{"formula": "tetragonal zircon BiVO4", "sg": "I41/amd", "xc": "GLLB-SC", "mean electron mass [electron masses]": 1.54}
{"formula": "YIn2N3", "sg": "Immm", "xc": "DFT-PBE", "remark": "doubtful: the gap is so narrow that the bands may be inverted", "mean electron mass [electron masses]": 0.08}
{"formula": "GeZrO4", "sg": "P21/m", "case": "uniaxial [010] strain of +2%, laterally clamped", "xc": "DFT-PBEsol", "mean electron mass [electron masses]": 1.18}
{"formula": "Cu2WS4", "case": "two-dimensional (2D) nanosheet, uniaxially strained in-plane by +2%, normal to a shortest lattice vector", "xc": "DFT-PBEsol", "mean electron mass [electron masses]": 1.25}